Gd11Y5O24 [C2], (001) surface, ending in GdO3 over 2 Gd, from the bulk band edges
functional: r2SCAN
electron affinity: 0.7 eV

Al₄InAgTe₈ [C2], (001) surface plane, outermost layer Te, subsurface AgAl, from the bulk band edges
functional: HSE06
electron affinity: 5.0 eV

Sr₅P₃O₁₂F [P6₃/m], (0001) surface plane, outermost layer a half layer of Sr, subsurface 3 O, from the bulk band edges
functional: HSE06
electron affinity: -0.6 eV

Cd2P2O7 [P-1], (001) surface, ending in 2 O over CdO, from the bulk band edges
functional: r2SCAN
electron affinity: 4.5 eV

Cd₃MgO₄ [P4̄3m], (100) surface plane, outermost layer a half layer of Cd, subsurface 2 O, from the bulk band edges
functional: r2SCAN
electron affinity: 4.5 eV

Sn₃TiO₈ [Immm], (001) surface plane, outermost layer 2 O, subsurface TiSn₃O₄, from the bulk band edges
functional: r2SCAN
electron affinity: 5.2 eV

IrSnS [P2₁/c], (010) surface plane, outermost layer Sn, subsurface S, from the bulk band edges
functional: HSE06
electron affinity: 4.4 eV

Mg2SnO4 [P4122], (110) surface, ending in half a plane of Mg over MgO2, from the bulk band edges
functional: HSE06
electron affinity: 2.6 eV

AlYO₃ [Cmcm], (110) surface plane, outermost layer AlO, subsurface Y₂AlO₃, from the bulk band edges
functional: r2SCAN
electron affinity: 1.2 eV

SrCsF₃ [Pm3̄m], (100) surface plane, outermost layer a half layer of CsF, subsurface SrF₂, from the bulk band edges
functional: r2SCAN
electron affinity: 0.0 eV

CdGeAsP [Cc], (010) surface plane, outermost layer P, subsurface Ge, from the bulk band edges
functional: r2SCAN
electron affinity: 4.5 eV